Simulation summary

- LiNiO4V (P4_122, No. 91): r2SCAN+U elastic shear modulus 73 GPa, E 185 GPa
- Mg3Se2Te (Cc, No. 9): DFT-r2SCAN elastic shear modulus 16 GPa, E 43 GPa